Calculated properties

When FePt₂Mn (C2/m) is calculated with DFT-PBEsol, the mean atomic volume is 13.7 Å^3/atom.